Computed values

compound	symmetry	case	experiment	functional	result
MnFe<sub>3</sub>Al<sub>2</sub>	Cmmm, no. 65	-	-	r²SCAN	Wulff shape elongation 1.11; flatness of the equilibrium crystal shape 1.05; mean specific surface energy of the Wulff polyhedron 1.92 J m-2; E<sub>f</sub> of a 5 nm nanoparticle 0.028 eV/atom; equilibrium morphology sphericity 0.94
ReOsAlSi<sub>2</sub>	I4mm, no. 107	-	-	r²SCAN	total magnetic moment per atom 0.00 μB per atom
CdIn<sub>2</sub>GeN<sub>4</sub>	P-42m, no. 111	-	-	r²SCAN+rVV10	total magnetic moment per atom 0.00 μB per atom
Sc<sub>15</sub>VRu<sub>8</sub>OsPt<sub>7</sub>	R3m, no. 160	-	-	GGA-PBEsol	average volume per atom 16.2 Å³ per atom
Ni2Ge	P63/mmc	(11-20) surface	-	r²SCAN	r2SCAN-calculated energy of nondissociative adsorption of H<sub>2</sub>S -0.61 eV
BaHf(BO<sub>3</sub>)<sub>2</sub>	R-3, no. 148	substitutional F on the O site	-	the study of a defect in HSE06 (on r²SCAN's structures)	dopant donor level below the CBM (HSE06) 1.66 eV; defect acceptor charge transition level (CTL) relative to E<sub>V</sub> from the HSE06 hybrid functional 4.95 eV; deepest defect transition level measured from the nearer of the VBM and CBM (HSE06) 1.66 eV
SrUO<sub>4</sub>	Cmmm, no. 65	-	-	HSE	calculated electronic band gap 3.84 eV
anhydrite (CaSO<sub>4</sub>)	-	-	-	HSE	calculated electronic band gap 8.18 eV
(111) Pt<sub>2</sub>NiAl surface	P4/mmm, no. 123	-	-	r²SCAN+rVV10	surface energy σ 2.15 J m-2
(110) Sc<sub>2</sub>RuPt surface	Fm-3m, no. 225	-	-	r²SCAN	surface energy σ 1.91 J m-2
Ti<sub>2</sub>OsAl	Pmma, no. 51	-	-	r²SCAN	calculated electronic band gap 0.00 eV
Mg2Cu3Ge	P4132	-	-	r²SCAN	total magnetic moment per atom 0.00 μB per atom
Lu<sub>6</sub>Os<sub>6</sub>Ga<sub>16</sub>Si	R3m, no. 160	-	-	r²SCAN	average volume per atom 17.4 Å³ per atom
HfZn16	Cmcm	-	-	r²SCAN	D<sub>calc</sub> 8.08 g/cm³; formation energy ΔE<sub>cp</sub> relative to the most competing phases 6 meV/atom; cohesive energy 1.83 eV/atom; DOS at E<sub>F</sub> 0.22 per eV per atom
Hf15Ge16	Cm	(110) surface	-	the study of adsorption in HSE06 (starting from r²SCAN's structures)	ΔE_N* (HSE06) -0.94 eV
La3CSb	P63/mmc	(30-31) surface	-	r²SCAN	surface energy σ 0.75 J m-2
Ba<sub>2</sub>SiSe<sub>2</sub>S<sub>2</sub>	P2<sub>1</sub>/m, no. 11	-	-	DD-r²SCANH with spin-orbit coupling	bandgap difference (lowest direct − fundamental, DD-r2SCANH) 0.14 eV
Cs<sub>8</sub>Zn<sub>11</sub>GeS<sub>16</sub>	P1, no. 1	-	-	r²SCAN, without spin-orbit coupling, at 300 K	DOS effective mass of electrons m<sub>de</sub> 0.84 m_e; DOS effective mass m<sub>d</sub>* for holes 6.81 m_e
(010) La<sub>3</sub>As<sub>2</sub>Se surface	Immm, no. 71	-	-	r²SCAN	r2SCAN-calculated energy of nondissociative adsorption of CO -0.88 eV
Sr2Bi2O2S3	C2/m	Ge on Bi's site	-	r²SCAN, against HSE06's band edges	E<sub>C</sub> − E<sub>D</sub> 1.35 eV; E<sub>A</sub> − E<sub>V</sub> 0.73 eV; distance of the deepest charge transition level from the closer band edge 0.73 eV
NiPt<sub>4</sub>	C2/m, no. 12	-	-	r²SCAN	formation energy per atom -0.08 eV/atom
La3Ni2Cu9	Immm	(010) surface, no spin	-	r²SCAN	surface energy σ 1.22 J m-2
tetragonal BaWO<sub>4</sub>	-	-	formation enthalpy -407.7 kcal/mol (298 K)	r²SCAN	formation energy per atom -2.88 eV/atom
rock-salt PbTe	Fm-3m	(311) surface	-	r²SCAN	surface energy σ 0.30 J m-2